crystal, space group, system, functional, remark, ionization potential [eV]
LuH2O2Cl, P21/m, "(010) surface, 3.5 Å film", HSE06 hybrid DFT, -, 7.55
Bi2Sb2Ga2Te9, C2/m, "sheet, 2 layers", DFT-LDA, -, 5.04
Cu2Ge3O8, C2/m, "(100) slab, 9.6-Å-thick slab", HISS, not the ground state, 8.20
Cs3K2AuAs2, -, "(11-20) film, about 9 Å thick (on the ordered crystal's own axes), with Cu for the outermost Au", DFT (PBEsol), -, 2.21
KRhTe2, P-3m1, "(10-10) slab, 14.1-Å-thick slab", r2SCAN meta-GGA, -, 4.10
CdZn2STe2, P3m1, "(11-20) surface, 4.2 Å film", PBEsol+D3(BJ), -, 5.68
BiIn2GaS6, P21/m, "(010) slab, 5.7-Å-thick slab", r2SCAN meta-GGA, -, 6.19
AlPSiS, P3m1, "sheet, 3 layers", HSE06+D3, doubtful, 6.75
BaPb2C2O6F2, R-3m, "atomically thin sheet, 3 monolayers", r2SCAN+rVV10, -, 5.53
Rb2WF4Cl2, C2/m, "(010) slab, 6.2-Å-thick slab", HSE06 hybrid DFT, doubtful: this k-mesh is coarse for a metal, 3.55
Pt2S3Se, -, "tellurium at the sulfur position (site 1 of 3) in a sheet, 16.7% Te doping", WC, doubtful, 5.47
In2AlAs2Sb, Cm, "(010) slab, 10.8-Å-thick slab", DFT (PBEsol), -, 4.86
BeCdO2, I-42d, "(110) slab, 9.8-Å-thick slab", DFT-LDA, -, 6.20
SiSSe, P21/c, "atomically thin sheet, 2 monolayers", LAK, -, 6.54
CaCuSb, P63/mmc, "(11-20) slab, 8.8-Å-thick slab", r2SCAN meta-GGA, -, 4.05
SnGe3, Cmcm, "(001) slab, 8.3 Å slab, dangling bonds saturated with H", HSE06 hybrid DFT, -, 4.74
SrHI, P4/nmm, "sheet, 1 layer", r2SCAN+D3(BJ)-ATM, -, 6.79
MgAl2GeO6, C2/c, "(110) surface, 12.5 Å film", TASK, -, 6.58
Rb2CdSnCl6, R-3, "(10-10) slab, 8.7-Å-thick slab", TASK, -, 6.62
HfPt4S4Se6, Cm, "atomically thin sheet, 1-layer slab", optB88-vdW, -, 5.35
Hf3S3Se2Te, Cm, "atomically thin sheet, 1-layer slab", rev-vdW-DF2, doubtful, 5.15
LaYO4, Cm, "(010) surface, 4.0 Å film", EV93, -, 3.97
HgC4N2H4Br2, C2/m, "(100) slab, 6.0-Å-thick slab", HSE12s, -, 6.52
YInSe3, P21/m, "(100) slab, 13.9-Å-thick slab", HSE12, -, 6.36
orthorhombic perovskite BiInO3, Pna21, "(100) slab, 6.0-Å-thick slab", HSEsol, -, 6.91
hexagonal BaBr2, P-62m, "(10-10) surface, 7.3 Å film", vdW-DF-cx, -, 6.96
HfZr3S8, R-3m, "atomically thin sheet, 3 monolayers", r2SCAN+D3(BJ), -, 6.73
BeZnTe2, Cm, "(010) slab, 10.3-Å-thick slab", r2SCAN meta-GGA, -, 5.48
HfZr2SiC4, P3m1, "(11-20) surface, 5.2 Å film", vdW-DF2, -, 3.73
Pd2GeO6, -, "neutral oxygen vacancy defect (next to 2 Ge and 1 Pd) in a sheet, 27-atom supercell", DFT (PBEsol), doubtful, 6.63
CdHgSSe, Pmn21, "(100) slab, 10.6-Å-thick slab", BEEF-vdW, -, 5.93
Hf2SnSe6, -, "neutral selenium vacancy defect in a sheet, 36-atom supercell", r2SCAN meta-GGA, -, 6.03